PBE+D3(BJ) gives P incorporated on the Te sublattice (P_Te) in tetragonal ZrSiTe in P4/nmm (1 in 16) a substitutional energy of 0.2 eV. DFT-r2SCAN gives C incorporated on the N sublattice (C_N) (next to 1 Ge and 2 Si) in hexagonal ordered Ge₁.₅Si₁.₅N₄ in P6̄ (1 in 24) a substitutional energy of 3.1 eV. PET-MAD-S 1.6 (machine-learned potential) gives In incorporated on the Tl sublattice (In_Tl) in tetragonal Pt₅TlSi in P4/mmm (under +2.25% of biaxial strain in the (001) plane (on the ordered crystal's own axes), 1 in 4) a substitutional energy of -1.4 eV. DFT (LDA) predicts that Sn incorporated on the Bi sublattice (Sn_Bi) in rhombohedral Zr₂Rh₂BiSb in R3m (1 in 4) (remark: doubtful: it includes the strain energy of another functional's geometry) has a substitutional energy of 0.1 eV. r²SCAN+D3(BJ)-ATM predicts that vanadium incorporated on the Ta sublattice in trigonal TaWSSe₃ in P3m1 (1 in 4) (remark: doubtful: it includes the strain energy of another functional's geometry) has a substitutional energy of 0.2 eV. DFT-PBE gives Bi incorporated on the W sublattice (Bi_W) in trigonal ordered W₀.₅Mo₀.₅SeTe in P3m1 (under +2.25% of biaxial strain in the (0001) plane, 1 in 4) (remark: doubtful: it includes the strain energy of another functional's geometry) a substitutional energy of 3.6 eV. PET-OMat-S (machine-learned potential) predicts that Cd incorporated on the In sublattice (Cd_In) (site 1 of 2) in trigonal In₂GaAs₃ in P3m1 (1 in 8) has a substitutional energy of 0.6 eV. DFT-PBEsol gives Zr incorporated on the Ti sublattice (Zr_Ti) (site 2 of 2) in monoclinic Ti₂IrPtSi₄ in Pm (1 in 8) a substitutional energy of 0.0 eV. PET-OMat-S (machine-learned potential) gives Si substituting for Ga (site 2 of 2) in GaAl2As3 in P3m1 (1 in 8) a substitutional energy of 1.0 eV. PET-OMat-S (machine-learned potential) gives Si incorporated on the Ge sublattice (Si_Ge) (site 8 of 9) in monoclinic ordered Sn₀.₁Ge₀.₉ in Cm (1 in 27) a substitutional energy of 0.1 eV. DFT-PBE predicts that Br incorporated on the Se sublattice (Br_Se) (site 2 of 2) in monoclinic KSbSe₂ in P2/c (1 in 16) (remark: doubtful) has a substitutional energy of -0.3 eV. DFT-r2SCAN gives Br incorporated on the Cl sublattice (Br_Cl) in fluorite-type SrCl₂ in Fm3̄m (1 in 16) a substitutional energy of 0.5 eV.